Formula, Space group, Method, Theoretical direct band gap [eV]
tetragonal InGaSc₂N₄, "P4̄2m, tetragonal", HSE06, 3.139
rhombohedral Sc₂LaAlO₆, "R3, rhombohedral", PBE0, 6.745